Simulation summary

1. LaMg4Co (Pmma), (001)-oriented surface, Co termination above 2 Mg: r2SCAN meta-GGA work function 3.57 eV
2. YMgCu4 (F-43m), (100)-oriented surface, a half layer of Mg termination above 2 Cu: r2SCAN meta-GGA work function 3.84 eV
3. NdNiAl (P-62m), (0001) surface, ending in Nd3Ni over Ni2Al3: r2SCAN meta-GGA work function 3.06 eV
4. Ti2AlN MAX phase, (0001)-oriented surface, Ti termination above N: r2SCAN meta-GGA work function 4.78 eV
5. Ti6PdSb (Pm-3), (100)-oriented surface, Ti termination above Ti2Pd: r2SCAN meta-GGA work function 3.56 eV
6. Zr9Pt11 (I4/m), (101)-oriented surface, Pt termination above Zr and Pt: r2SCAN meta-GGA work function 3.68 eV
7. Co5Ni2 (C2/m), (100)-oriented surface, Co termination above Ni, Co and Co: r2SCAN meta-GGA work function 4.29 eV
8. Ba4AuGa (P4/mmm), (101)-oriented surface, 2 Ba termination above AuGa: r2SCAN+rVV10 work function 2.47 eV